Computed values

β-Si3N4(10-10) (NH2: 4.5 nm⁻², NH: 4.5 nm⁻²), etch step (*N)2SiF2 + HF(g) + HF(g) → (*N)SiF3 + *NH + HF(g) (HF breaking the Si-N back bond, with a second HF as the proton's relay; once the site has reacted with 1 HF), supercell cross-section 1.32 nm²
functional: HSE06-D3(BJ)//r²SCAN+rVV10
remark: r2SCAN+rVV10 missed its lab check on barriers; a higher saddle may lie on the way; a proton is already shared or passed in the adsorbed state
activation barrier relative to the adsorbed reactants: 2.20 eV

hydroxylated α-cristobalite SiO2(101) (single silanols, 4.9 OH/nm²), reaction O-H* + Si2Cl6 + H2O → O-Si(SiCl3)Cl2* + HCl + H2O (first ligand exchange; SiCl3 = trichlorosilyl), slab area 1.63 nm² per cell
functional: r²SCAN+rVV10
remark: this method missed its lab check on barriers
energy barrier relative to the adsorbed reactants: 0.53 eV
TS energy relative to isolated reactants: -0.88 eV
transition-state energy relative to the adsorbed products: 0.69 eV
overall energy barrier including desorption (largest rise from any state to a subsequent one): 1.02 eV

Cl-covered Si0.5Ge0.5(100) surface (2×1, 1 Cl on each dimer atom), etch step (*GeCl)(*Si)2SiCl + HCl(g) → (*GeCl)(*Si)SiCl2 + *SiH (HCl breaking the Si-Si back bond), attack on the 2.36 Å bond of Si, initial distances to Cl, Si, Si and Ge of 2.05, 2.34, 2.36 and 2.47 Å respectively, 1.22 nm² slab cell
functional: r²SCAN+rVV10
remark: this method missed its lab check on barriers; one random arrangement of the alloy
activation barrier relative to the adsorbed reactants: 1.63 eV
TS energy relative to isolated reactants: 1.46 eV
reverse barrier: 1.54 eV
largest energy rise from any state to a later one on the reaction profile (overall barrier): 1.63 eV

(111) facet of CdF2, ligand transfer F* + AlCl(CH3)2 → Cl* + AlF(CH3)2, which hands Cl to a top Cd atom (originally bonded to 7 F), 1.50 nm^2 surface supercell
functional: HSE06-D3(BJ)//r²SCAN+rVV10
remark: r2SCAN+rVV10 missed its lab check on barriers; no saddle was found
activation barrier relative to the adsorbed state: 1.00 eV

Ge(111) capped by a monolayer of H, one on each topmost Ge, etch step (*Ge)3GeBr + Br(g) → (*Ge)2GeBr2 + *Ge• (Br• breaking the Ge-Ge back bond), 1.25 nm^2 surface supercell
functional: HSE06-D3(BJ)//r²SCAN+rVV10
remark: this method missed its lab check on barriers; a barrierless path may exist; its electronic state is in doubt; semilocal DFT tends to lower or remove radicals' barriers; the products lie above the transition state; the saddle covers only part of the step; the saddle may be that of another motion
activation energy from the initial state: 0.15 eV
effective activation energy E_a,eff (largest uphill climb from any state to a later one): 0.17 eV

vitreous CaMgSi2O6, reaction Si-O + HF → Si-F + H-O of one molecule with one Si-O bond, at one typical 1.67 Å bond of the attacked SiO4 unit, leaving O shared by 2 Si and 1 Ca, its other bonds at 88° and 111° to this one
functional: r²SCAN on r²SCAN+rVV10 geometries
remark: barely checked against measurements; a learned potential made the glass; other bonds change too; probably about 0.2 eV too low, to judge by coupled cluster on molecules; the search is unsure in glasses with a metal; includes the molecule's move from another atom, where it may react more easily
barrier to reaction from the molecule's energetically most favourable state beside the bond: 1.26 eV

dimer-reconstructed Si(100)-(2×1) surface with each dimer atom capped by one F, etch step (*Si)SiF3 + Br(g) → *Si• + SiBrF3(g) (Br• breaking the last Si-Si back bond; once the site has reacted with 2 F2), 1.18 nm^2 surface supercell
functional: RPBE//r²SCAN+rVV10
remark: r2SCAN+rVV10 missed its lab check on barriers; a barrierless path may exist; semilocal DFT tends to lower or remove radicals' barriers
activation barrier relative to the adsorbed state: 0.35 eV

hydroxylated monoclinic ZrO2(001), with 7.5 bridging OH per nm², reaction O-AlMeCl* + H2O → O-AlCl(OH)* + CH4 (co-reactant's ligand exchange; following O-H* + AlMe2Cl → O-AlMeCl* + CH4; the grafted Al is bonded to two O and one OH of the surface), 1.07 nm² cell
functional: HSE06-D3(BJ)//r²SCAN+rVV10
remark: r2SCAN+rVV10 missed its lab check on barriers; a higher saddle may lie on the way; the barrier may be largely the molecule's release from another site
energy barrier relative to the adsorbed reactants: 1.16 eV
TS energy relative to isolated reactants: 0.20 eV
transition-state energy relative to the adsorbed products: 1.96 eV

β-ZrF4(-111) surface, ligand transfer F* + AlH(CH3)2 → H* + AlF(CH3)2, which hands H to a top Zr atom (originally bonded to 6 F), 1.80 nm^2 surface supercell
functional: RPBE//r²SCAN+rVV10
remark: r2SCAN+rVV10 missed its lab check on barriers; a higher saddle may lie on the way; a lower path may exist
activation barrier relative to the adsorbed state: 0.36 eV
transition state energy with respect to the separated reactants: -0.02 eV
E_TS − E_products(ads): 0.11 eV
overall barrier including desorption (largest rise from any state to a later one): 0.95 eV

pristine tetragonal SrTiO3(001) with SrO termination, etch step CH3F(g) → CH3 (on 1 O) + F (on 2 Sr), with the surface's Ti-O parted (CH3F breaking its C-F bond), 1.21 nm^2 surface supercell
functional: HSE06-D3(BJ)//r²SCAN+rVV10
remark: not checked against measurements
activation barrier relative to the adsorbed state: 2.18 eV
transition state energy with respect to the separated reactants: 1.73 eV
reverse barrier: 3.45 eV

otherwise bare InP(110), reaction H* + H* → H2(g) (recombinative desorption) at two bonded surface atoms (In-H and P-H), periodic surface cell, 1.47 nm²
functional: HSE06-D3(BJ)//r²SCAN+rVV10
remark: r2SCAN+rVV10 missed its lab check on barriers; a higher saddle may lie on the way
activation barrier: 1.74 eV
barrier for the back reaction of the adsorbed products: 1.52 eV

porous organosilica glass (SiCOH) with Me/Si = 2/3 (simulation cell: Si27C18O45H54), reaction Si-O + CH3OH → Si-OCH3 + H-O of one molecule with one Si-O bond, bond with min. E_TS among those tested
functional: r²SCAN on r²SCAN+rVV10 geometries
remark: barely checked against measurements; the glass is a bond-switching model; probably about 0.2 eV too low, to judge by coupled cluster on molecules
barrier to reaction from the molecule's energetically most favourable state beside the bond: 1.10 eV